Formula; Symmetry; Method; Result
In₂Pd₃Se₂; R3̄m; r2SCAN; "electric field gradient V_zz at Se 1.17 ×10²¹ V/m²; η of the EFG at Se 0.00"
GaCu₂Y₅; I4/mcm; r2SCAN; theoretical E_g 0.00 eV
PaCo₂TlO₆; Cmcm; r2SCAN+U shifted to the HSE06 gap; "long-wavelength limit of the optical refractive index n_∞ 2.07; ε_inf 4.29; index of refraction at 589 nm 2.17; birefringence Δn at long wavelengths 0.313; birefringence Δn at 589 nm 0.385; Abbe's number 13"
AlPt₂La; P6₃/mmc; r2SCAN; worst-axis resistivity scaling figure of merit ρ_0 × λ 18.0 ×10⁻¹⁶ Ω m²
Pd₅IrTi₆; Immm; r2SCAN; volume per atom 15.3 Å3/atom
IrLa₄Ge₂; C2/m; r2SCAN; ΔE_f -0.84 eV atom⁻¹
Ag₂CaO₄; I4₁/a; r2SCAN; "effective mass of conduction electrons within the a–b plane 1.4 m_0; electron effective mass along [001] 4.9 m_0"
C₁₆H₁₂BrClO₂S; P1̄; r2SCAN+rVV10; "avg. Bader vol. (C) 10.2 Å³; avg. Bader vol. (H) 6.5 Å³; avg. Bader vol. (O) 16.3 Å³; avg. Bader vol. (S) 15.6 Å³; avg. Bader vol. (Br) 36.3 Å³; avg. Bader vol. (Cl) 31.1 Å³"
Ag₃K₂RbP₂; R3̄m; HSE06; theoretical E_g 1.70 eV
Zn₄Mg₄Ba₅; I4/m; r2SCAN; "Ba 5d PDOS at E_F (states/eV/Ba atom) 1.21; Zn 3d PDOS at E_F (states/eV/Zn atom) 0.004"
RbNaAl2Br8; R-3; r2SCAN+rVV10; theoretical smallest valence-to-conduction band separation at the same k-point 5.00 eV
Co₄Sr₃RaO₁₂; P1; r2SCAN+U; "Co–O nearest-neighbor distance 1.82 angstrom; Sr–O nearest-neighbor distance 2.51 angstrom; Ra–O nearest-neighbor distance 2.78 angstrom"
NpTlLi₂O₆; R3; r2SCAN; "m* of holes parallel to the (001) plane 2.1 m_0; hole eff. mass (c direction) 1.5 m_0"
AmPaRa₂O₆; Fm3̄m; r2SCAN; conduction-band effective mass 8.80 m_0
Ca3Rh2Ge2; Pbcm; r2SCAN; ΔE_f -0.81 eV atom⁻¹
PtNi; Cmcm; r2SCAN; "Ni 3d PDOS at E_F (states/eV/Ni atom) 1.29; Pt 5d PDOS at E_F (states/eV/Pt atom) 0.51"
Sc₆GeC₂S₃; C2/m; r2SCAN; "average net Bader charge per Sc atom 1.72 e; average net Bader charge per Ge atom -1.69 e; average net Bader charge per C atom -2.19 e; average net Bader charge per S atom -1.43 e"
FeCrV₄; P4/mmm; r2SCAN; "interband contribution to ε_2 at 3 eV 26; interband contribution to ε_2 at 5 eV 9.3"
Cu₂MgSi₂; I4/mmm; r2SCAN; Fermi-level density of states 0.32 per eV per atom
Pt₇Pd₂Sr₃; R3̄m; r2SCAN; "palladium 4d occupation number per atom 9.4; centroid of the occupied Pd 4d PDOS (E_F = 0) -2.53 eV; platinum 5d occupation number per atom 9.1; centroid of the occupied Pt 5d PDOS (E_F = 0) -3.15 eV"
In₂PdSr₃; Pnma; r2SCAN; Fermi-level density of states 0.76 per eV per atom
Ag₂BaRbTe₄; I4mm; r2SCAN+rVV10; "electric field gradient V_zz at Rb -0.31 ×10²¹ V/m²; η of the EFG at Rb 0.00; magnitude of the Rb quadrupole coupling constant 0.987 MHz; maximum rubidium nuclear quadrupole resonance (NQR) frequency 0.494 MHz; electric field gradient V_zz at Ag -3.25 ×10²¹ V/m²; η of the EFG at Ag 0.95"
Nb₃TeI₃Cl₄; P3m1; HSE06; theoretical E_g 1.57 eV
C₁₁H₇Br₂N₅O₆; P1̄; HSE06; "theoretical smallest valence-to-conduction band separation at the same k-point 2.35 eV; theoretical fundamental gap including spin–orbit effects 2.28 eV"